Calculated properties

According to DFT-r2SCAN, Sn3GaAg (C2/m) has a bare conduction-electron plasma energy Ep of 4.63 eV, a lowest principal unscreened plasma frequency of 4.20 eV, a first (lowest) plasmon energy of 12.75 eV, a plasmonic figure of merit −ε′/ε″ at 633 nm of 0.54, a solar absorptance at zero transmittance of 27 % and a luminous transmittance T_lum for a 10 nm thin film of 14 %.
At the DFT-r2SCAN level, ZnAuSc2 (Fm-3m) shows a bare conduction-electron plasma energy Ep of 4.79 eV, a first (lowest) plasmon energy of 12.72 eV, a solar absorptance at zero transmittance of 47 %, a luminous transmittance T_lum for a 10 nm thin film of 43 % and a mean imaginary dielectric constant ε₂ due to interband transitions at wavelengths of 800 to 2500 nm of 16.
At the DFT-r2SCAN level, AgPtPd2 (Cmmm) shows a bare conduction-electron plasma energy Ep of 6.40 eV, a lowest principal unscreened plasma frequency of 5.80 eV, a plasmonic figure of merit −ε′/ε″ at 633 nm of 0.87, a solar absorptance at zero transmittance of 26 %, a luminous transmittance T_lum for a 10 nm thin film of 28 % and a mean imaginary dielectric constant ε₂ due to interband transitions at wavelengths of 800 to 2500 nm of 39.
According to DFT-r2SCAN, NdNiP (P63/mmc) has a bare conduction-electron plasma energy Ep of 3.14 eV, a lowest principal unscreened plasma frequency of 2.06 eV, a first (lowest) plasmon energy of 16.08 eV, a solar absorptance at zero transmittance of 54 %, a luminous transmittance T_lum for a 10 nm thin film of 44 % and a width of the hyperbolic region of 0.00 eV.
According to DFT-r2SCAN, CuPdLaGe2 (P4/nmm) has a bare conduction-electron plasma energy Ep of 5.00 eV, a lowest principal unscreened plasma frequency of 3.98 eV, a first (lowest) plasmon energy of 13.79 eV, a plasmonic figure of merit −ε′/ε″ at 633 nm of 0.09, a solar absorptance at zero transmittance of 42 % and a luminous transmittance T_lum for a 10 nm thin film of 35 %.
According to DFT-r2SCAN, Mo3Te4 (R-3) has a bare conduction-electron plasma energy Ep of 0.97 eV, a lowest principal unscreened plasma frequency of 0.65 eV, a solar absorptance at zero transmittance of 60 %, a luminous transmittance T_lum for a 10 nm thin film of 36 % and a mean imaginary dielectric constant ε₂ due to interband transitions at wavelengths of 800 to 2500 nm of 16.
At the DFT-r2SCAN level, Ga2AuRh4Mn (P4/mmm) shows a bare conduction-electron plasma energy Ep of 4.27 eV, a lowest principal unscreened plasma frequency of 3.86 eV, a solar absorptance at zero transmittance of 44 %, a luminous transmittance T_lum for a 10 nm thin film of 21 %, a width of the hyperbolic region of 0.00 eV and a mean imaginary dielectric constant ε₂ due to interband transitions at wavelengths of 800 to 2500 nm of 30.
At the DFT-r2SCAN level, BaAgIn2 (Cmcm) shows a bare conduction-electron plasma energy Ep of 3.96 eV, a lowest principal unscreened plasma frequency of 3.46 eV, a first (lowest) plasmon energy of 9.50 eV, a solar absorptance at zero transmittance of 43 %, a luminous transmittance T_lum for a 10 nm thin film of 24 % and a width of the hyperbolic region of 0.00 eV.
According to DFT-r2SCAN, Al2MnSi (P6_3/mmc) has a bare conduction-electron plasma energy Ep of 3.08 eV, a first (lowest) plasmon energy of 19.46 eV, a solar absorptance at zero transmittance of 56 %, a luminous transmittance T_lum for a 10 nm thin film of 40 % and a mean imaginary dielectric constant ε₂ due to interband transitions at wavelengths of 800 to 2500 nm of 20.
At the DFT-r2SCAN level, Ag6Sr2Ba (P6/mmm) shows a bare conduction-electron plasma energy Ep of 4.58 eV, a lowest principal unscreened plasma frequency of 3.80 eV, a first (lowest) plasmon energy of 8.00 eV, a plasmonic figure of merit −ε′/ε″ at 633 nm of 0.67, a solar absorptance at zero transmittance of 38 % and a luminous transmittance T_lum for a 10 nm thin film of 40 %.
At the DFT-r2SCAN level, ZnPd3Sr2Ge4 (P-4m2) shows a bare conduction-electron plasma energy Ep of 5.03 eV, a lowest principal unscreened plasma frequency of 3.64 eV, a first (lowest) plasmon energy of 13.03 eV, a plasmonic figure of merit −ε′/ε″ at 633 nm of 0.78, a solar absorptance at zero transmittance of 35 % and a luminous transmittance T_lum for a 10 nm thin film of 42 %.
At the DFT-r2SCAN level, Sn3CuCa (Cmmm) shows a bare conduction-electron plasma energy Ep of 4.44 eV, a lowest principal unscreened plasma frequency of 2.38 eV, a first (lowest) plasmon energy of 12.69 eV, a plasmonic figure of merit −ε′/ε″ at 633 nm of 0.07, a solar absorptance at zero transmittance of 36 % and a luminous transmittance T_lum for a 10 nm thin film of 20 %.
At the DFT-r2SCAN level, Rh3La4Ge (Pmm2) shows a bare conduction-electron plasma energy Ep of 2.85 eV, a lowest principal unscreened plasma frequency of 2.26 eV, a first (lowest) plasmon energy of 10.24 eV, a solar absorptance at zero transmittance of 45 %, a luminous transmittance T_lum for a 10 nm thin film of 20 % and a width of the hyperbolic region of 0.00 eV.
At the DFT-r2SCAN level, LaTi2Ir2 (I4/mmm) shows a bare conduction-electron plasma energy Ep of 3.43 eV, a lowest principal unscreened plasma frequency of 2.87 eV, a first (lowest) plasmon energy of 12.39 eV, a solar absorptance at zero transmittance of 46 %, a luminous transmittance T_lum for a 10 nm thin film of 28 % and a width of the hyperbolic region of 0.00 eV.
At the DFT-r2SCAN level, Ga3Zn8La3 (C2/m) shows a bare conduction-electron plasma energy Ep of 3.34 eV, a lowest principal unscreened plasma frequency of 2.62 eV, a first (lowest) plasmon energy of 13.06 eV, a plasmonic figure of merit −ε′/ε″ at 633 nm of 0.31, a solar absorptance at zero transmittance of 36 % and a luminous transmittance T_lum for a 10 nm thin film of 19 %.
According to DFT-r2SCAN, Pt4AgZn8 (Pmm2) has a bare conduction-electron plasma energy Ep of 5.74 eV, a lowest principal unscreened plasma frequency of 4.52 eV, a first (lowest) plasmon energy of 13.20 eV, a plasmonic figure of merit −ε′/ε″ at 633 nm of 0.65, a solar absorptance at zero transmittance of 33 % and a luminous transmittance T_lum for a 10 nm thin film of 31 %.